r2SCAN+rVV10 run on ordered Ge0.25Sn0.75S1.75Te0.25 [#156], same cell size and shape as HfSn3S7Te finished: nearest-neighbor distance averaged over all atoms = 2.589 Å, mean distance between the germanium site and the 6 closest atoms = 2.505 Å